Computed values

F3MgTl fluoroperovskite, 8 GPa | DFT-r2SCAN | static dielectric constant κ 12.3
hexagonal La2O3 | DFT-r2SCAN | static dielectric constant κ 26.1; vs measured: static permittivity = 30 (approximate value)
K2N9Na (space group C2/m, #12) | DFT-r2SCAN | static dielectric constant κ 4.4
Mg2SiTe4 (space group I-42m, #121) | r2SCAN+D4 | static dielectric constant κ 8.0
O8Pb2Ti3 (space group C2/m, #12), ε_biax = +1% in the (010) plane | DFT-PBEsol | static dielectric constant κ 66.9
ordered In0.5Ga0.5AlO3 (space group R3m, #160) | DFT-PBEsol | static dielectric constant κ 13.9
AlLaLi2O4 (space group I-42m, #121) | DFT (LDA) | static dielectric constant κ 13.3
Ga2SeTe2 (space group Cm, #8) | DFT-r2SCAN | static dielectric constant κ 11.4